Calculated properties

Crystal & Case & Method & Remark & Result \\
\hline
otherwise clean 2×1-reconstructed Si(001) under an in-plane strain of +3.0% & reaction Cl* + H* → HCl(g) (recombinative desorption) at neighbouring atoms of two dimers in one row (Si-Cl and Si-H), 2.51 nm² cell & RPBE//r2SCAN+rVV10 & r2SCAN+rVV10 missed its lab check on barriers; a bare dimer is flat rather than buckled in some state; a lower path may exist; on this stretched face a flat dimer may be lower; the saddle may be that of another motion & activation barrier 2.19 eV; reverse barrier (from the adsorbed products) 0.02 eV; overall barrier (largest rise from any state to a later one, desorption included) 2.32 eV \\
SiOCH, modeled as methylated amorphous SiO2 with 2.8 Si-CH3 and 1.4 OH per nm² & reaction O-H* + Al(iBu)3 → O-Al(iBu)2* + isobutane (Al(iBu)3 = triisobutylaluminium), 1.45 nm² cell & rev-vdW-DF2//r2SCAN+rVV10 & r2SCAN+rVV10 missed its lab check on barriers; crowded by its periodic images; one patch of a glass that a learned potential made; the slab may have a lower form & activation barrier (from the adsorbed state) 0.27 eV \\